Computed values

| Formula | Case | Theory | Remark | Energy relative to AbBcBbA BaAcAaB stacking [meV per unit cell] | Interlayer spacing between the facing atomic planes [Å] | Electrostatic potential step (vacuum above minus below) [mV] | Interlayer shear mode of rigid layers [cm-1] | Interlayer breathing mode of rigid layers [cm-1] |
|---|---|---|---|---|---|---|---|---|
| bilayer of MoSiGeN4 (N-Si-N-Mo-N-Ge-N from the bottom) on MoSi2N4 in AbBcBbA CbBaBbC stacking | stacking sequence read from the bottom up, capital letters denote anions, lattice-matched by strain | DFT (LDA) | not checked against measurements | 43.93 | 3.186 | -568.9 | 6.3 | 22.5 |